Crystal; Case; Theory; Remark; Isotropic hyperfine constant A_iso of ¹¹⁵In [MHz]; ¹¹⁵In hyperfine interaction along the principal axis of weakest coupling [MHz]; ¹¹⁵In hyperfine interaction along the principal axis of second-strongest coupling [MHz]; Principal value of A(¹¹⁵In) with the largest magnitude [MHz]
low-density amorphous InGaZnO4 (5.24 g/cm³); "In atom (neighbours O at 2.01, 2.05, 2.18 and 2.28 Å; nearest metal Ga at 2.94 Å; 5.08 Å from the defect) at an O vacancy holding one H (charge 0; as H on metal; the missing O was bonded to 2 Ga and 1 Zn; nearest metals Ga at 1.7 Å, Zn at 2.0 Å, Ga at 2.3 Å, Zn at 3.0 Å and Zn at 3.4 Å)"; r2SCAN; "not checked against measurements; a learned potential made the glass; it may ionize in a larger cell; this method's Ga and In couplings were 30 to 70% too small in two measured radicals; the isotropic part lacks core polarization; this form is never the stable one in HSE06"; 1495; 1429; 1440; 1616